YScAsSe in R3m, neutral Y vacancy, 52-atom cell, from the pure elements by DFT-r2SCAN → defect formation enthalpy ΔH$_f$ 2.53 eV
cubic TaC by DFT-PBEsol → N(E) within ~0.4 eV of E$_F$ 0.313 states/eV per atom
orthorhombic Nb$_3$Co$_2$RuSi$_3$ in Amm2 by DFT-r2SCAN → calculated density 7.792 g/cc, mean NN distance 2.447 Å, a 3.684 Å, b-axis lattice constant 10.76 Å, unit-cell parameter c 6.255 Å, average distance from Ru to its 12 nearest neighbors 2.696 Å
La2AgGa10 in C2/m, Zn substituting for Ga (site 1 of 4), 1 in 40 by DFT-PBEsol → substitution energy E$_{sub}$ -0.03 eV
orthorhombic SnTe in Pnma, 2D sheet, 2 layers by rVV10 → electron affinity χ 3.82 eV; vs experimental value: SnTe (cubic, Fm-3m): electron affinity 4.5 eV (298 K)
In3AlAsSb3 in Amm2, Zn substituting for Al, 1 in 4 by r2SCAN+SOC (remark: doubtful: it includes the strain energy of another functional's geometry) → substitution energy E$_{sub}$ 0.59 eV
cubic VGe in P2$_1$3, (001) face, 4.8 Å film by WC → N(E) within ~0.2 eV of E$_F$ 0.758 states/eV per atom
Y6Zn5Sn in Immm by DFT-HSE06 → formation energy per atom -0.48 eV atom⁻¹